1. hydroxylated monoclinic HfO2(-111), with 2.3 terminal OH and 2.3 bridging OH per nm², Si atom (bonded to 4 Br, and to 2 O of the surface) of intact adsorbed SiBr4, coverage 0.76 per nm²: r2SCAN ΔSCF on r2SCAN+rVV10 geometries (remark: not checked against measurements; partly dissociated, with a bond stretched by over 18%; at best metastable, as a reacted form is lower) ΔBE(Si 2p3/2) vs. gas-phase SiBr4 (reference Si bonded to 4 Br) -1.82 eV, ΔBE_initial(Si 2p3/2) vs. Si bonded to 4 Br in SiBr4(g) -0.67 eV, screening term in ΔEB(Si 2p3/2) relative to Si bound to 4 Br in SiBr4(g) -1.15 eV